First-principles data

HSE06 hybrid DFT predicts that MgSnSb2 (I-42d) has an electron complexity factor (HSE06) of 0.9, a HSE06 electron effective mass along the lightest direction of 0.09 m0, an effective mass m* of electrons along the axis of largest mass from the HSE06 hybrid functional of 0.09 m0, a minimum vertical separation between the two lowest conduction bands near the CBM (HSE06) of 0.11 eV, an assured Fermi surface complexity factor for electrons from HSE06 of 0.9 and an assured HSE06 electron DOS effective mass of 0.08 m0.
HSE06 hybrid DFT gives Cu2BeSnS4 (I-42m) an electron complexity factor (HSE06) of 1, a HSE06 electron effective mass along the lightest direction of 0.23 m0, an effective mass m* of electrons along the axis of largest mass from the HSE06 hybrid functional of 0.43 m0, a minimum vertical separation between the two lowest conduction bands near the CBM (HSE06) of 1.3 eV, an assured Fermi surface complexity factor for electrons from HSE06 of 1 and an assured HSE06 electron DOS effective mass of 0.26 m0.
HSE06 hybrid DFT predicts that ZnAlAsS (R3m) has an electron complexity factor (HSE06) of 1, a HSE06 electron effective mass along the lightest direction of 0.19 m0, an effective mass m* of electrons along the axis of largest mass from the HSE06 hybrid functional of 0.22 m0, a minimum vertical separation between the two lowest conduction bands near the CBM (HSE06) of 1.35 eV, an assured Fermi surface complexity factor for electrons from HSE06 of 1 and an assured HSE06 electron DOS effective mass of 0.20 m0.
HSE06 hybrid DFT predicts that stannite-type silver zinc tin sulfide has an electron complexity factor (HSE06) of 0.9, a HSE06 electron effective mass along the lightest direction of 0.18 m0, an effective mass m* of electrons along the axis of largest mass from the HSE06 hybrid functional of 0.23 m0, a minimum vertical separation between the two lowest conduction bands near the CBM (HSE06) of 2.07 eV, an assured Fermi surface complexity factor for electrons from HSE06 of 0.9 and an assured HSE06 electron DOS effective mass of 0.19 m0.
HSE06 hybrid DFT predicts that CaIn2P2 (P63/mmc) has an electron complexity factor (HSE06) of 2.9, a HSE06 electron effective mass along the lightest direction of 0.23 m0, an effective mass m* of electrons along the axis of largest mass from the HSE06 hybrid functional of 0.31 m0, a minimum vertical separation between the two lowest conduction bands near the CBM (HSE06) of 0.12 eV, an assured Fermi surface complexity factor for electrons from HSE06 of 2.9 and an assured HSE06 electron DOS effective mass of 0.58 m0.
HSE06 hybrid DFT predicts that ZnGaAsS (R3m) has an electron complexity factor (HSE06) of 0.9, a HSE06 electron effective mass along the lightest direction of 0.14 m0, an effective mass m* of electrons along the axis of largest mass from the HSE06 hybrid functional of 0.15 m0, a minimum vertical separation between the two lowest conduction bands near the CBM (HSE06) of 0.59 eV, an assured Fermi surface complexity factor for electrons from HSE06 of 0.9 and an assured HSE06 electron DOS effective mass of 0.14 m0.
HSE06 hybrid DFT gives Ag<sub>3</sub>PSe<sub>4</sub> (Pmn2<sub>1</sub>) an electron complexity factor (HSE06) of 0.9, a HSE06 electron effective mass along the lightest direction of 0.19 m0, an effective mass m* of electrons along the axis of largest mass from the HSE06 hybrid functional of 0.23 m0, a minimum vertical separation between the two lowest conduction bands near the CBM (HSE06) of 0.75 eV, an assured Fermi surface complexity factor for electrons from HSE06 of 0.9 and an assured HSE06 electron DOS effective mass of 0.20 m0.
HSE06 hybrid DFT gives ZnAu<sub>2</sub>SnS<sub>4</sub> (I-42m) an electron complexity factor (HSE06) of 0.8, a HSE06 electron effective mass along the lightest direction of 0.09 m0, an effective mass m* of electrons along the axis of largest mass from the HSE06 hybrid functional of 0.16 m0, a minimum vertical separation between the two lowest conduction bands near the CBM (HSE06) of 2.69 eV, an assured Fermi surface complexity factor for electrons from HSE06 of 0.8 and an assured HSE06 electron DOS effective mass of 0.09 m0.
HSE06 hybrid DFT gives AgZnGaS<sub>3</sub> (Cm) an electron complexity factor (HSE06) of 1, a HSE06 electron effective mass along the lightest direction of 0.19 m0, an effective mass m* of electrons along the axis of largest mass from the HSE06 hybrid functional of 0.24 m0, a minimum vertical separation between the two lowest conduction bands near the CBM (HSE06) of 1.63 eV, an assured Fermi surface complexity factor for electrons from HSE06 of 1 and an assured HSE06 electron DOS effective mass of 0.21 m0.
HSE06 hybrid DFT gives Ba6Y2Ga4O15 (P2/c) an electron complexity factor (HSE06) of 1, a HSE06 electron effective mass along the lightest direction of 0.39 m0, an effective mass m* of electrons along the axis of largest mass from the HSE06 hybrid functional of 0.54 m0, a minimum vertical separation between the two lowest conduction bands near the CBM (HSE06) of 0.24 eV, an assured Fermi surface complexity factor for electrons from HSE06 of 1 and an assured HSE06 electron DOS effective mass of 0.45 m0.
HSE06 hybrid DFT gives Ag<sub>2</sub>CdSiTe<sub>4</sub> (I-42m) an electron complexity factor (HSE06) of 0.9, a HSE06 electron effective mass along the lightest direction of 0.11 m0, an effective mass m* of electrons along the axis of largest mass from the HSE06 hybrid functional of 0.13 m0, a minimum vertical separation between the two lowest conduction bands near the CBM (HSE06) of 1.16 eV, an assured Fermi surface complexity factor for electrons from HSE06 of 0.9 and an assured HSE06 electron DOS effective mass of 0.11 m0.
HSE06 hybrid DFT gives chalcopyrite MgSnAs<sub>2</sub> (I-42d) an electron complexity factor (HSE06) of 0.9, a HSE06 electron effective mass along the lightest direction of 0.10 m0, an effective mass m* of electrons along the axis of largest mass from the HSE06 hybrid functional of 0.10 m0, a minimum vertical separation between the two lowest conduction bands near the CBM (HSE06) of 0.68 eV, an assured Fermi surface complexity factor for electrons from HSE06 of 0.9 and an assured HSE06 electron DOS effective mass of 0.10 m0.